At the r2SCAN+rVV10 level, RbLaIn4I8 (space group Pnnm, orthorhombic) shows an energy of formation of -0.98 eV per atom. At the vdW-DF-cx level, NbGeSb (space group P4/nmm, tetragonal) shows an energy of formation of -0.39 eV per atom. At the r2SCAN level, GaGe2P (space group I-42d, tetragonal) shows an energy of formation of -0.07 eV per atom. According to r2SCAN, NaVMo2Se6 (space group P6_3/mcm, hexagonal) has an energy of formation of -0.87 eV per atom. At the r2SCAN level, Dy2ZnTiO6 (space group Pm) shows an energy of formation of -3.27 eV per atom. According to HSE06, Th4TiGe4MoN14 (space group Cm) has an energy of formation of -0.96 eV per atom. At the r2SCAN level, Nb6Mo3PtIn2 (space group P4_2/mmc, tetragonal) shows an energy of formation of -0.10 eV per atom. According to r2SCAN, RbCuTeSe3 (space group P2_12_12_1, orthorhombic) has an energy of formation of -0.49 eV per atom.